Simulation summary

Compound; Space group; System; Theory; Theoretical band gap [eV]
SnPbSSe; -; 2D sheet, +0.75% equibiaxial in-plane strain; HSE06@PBE; 1.72
Ba2VRuO6; P4/mmm; +3.6% shear strain between [100] and [001]; r2SCAN meta-GGA; 0.00